tetragonal Ni₃Ga (I4/mmm)
functional: optB86b-vdW
mean Fermi velocity: 1.826 10⁵ m/s

RuNi3 (Pm-3m)
functional: LDA
remark: doubtful
mean Fermi velocity: 2.543 10⁵ m/s

cubic ReMn₂Ga (Fm3̄m)
functional: AM05
mean Fermi velocity: 2.568 10⁵ m/s
shear modulus (Hill average): 118.1 GPa
Young's modulus (Hill average): 311.8 GPa
elastic constant C11: 414.6 GPa
elastic constant C12: 224.6 GPa
elastic constant C44: 136.7 GPa

hexagonal CrS (P6₃/mmc), on the lattice of CrSe
functional: vdW-DF-cx
remark: doubtful
mean Fermi velocity: 2.827 10⁵ m/s

tetragonal TaNiGa₂ (P4/mmm)
functional: TM
remark: doubtful
mean Fermi velocity: 4.268 10⁵ m/s

cubic WO₂ (Fm3̄m)
functional: LDA
mean Fermi velocity: 2.145 10⁵ m/s

cubic YAu₂Al (Fm3̄m)
functional: LDA
remark: doubtful
mean Fermi velocity: 8.075 10⁵ m/s

rhombohedral Bi₂PS (R3̄m)
functional: AM05
mean Fermi velocity: 8.401 10⁵ m/s